Computed values

Q: What does r2SCAN+rVV10 and r2SCAN give for orthorhombic NbCuK2Se4 (Fddd, #70)?
A: The strongest infrared line wavenumber is 324 cm^-1, the integrated intensity of the strongest infrared absorption band is 334 km/mol, the sum of infrared (IR) band intensities is 816 km/mol and the maximum polar-mode LO frequency ω_LO is 342 cm^-1.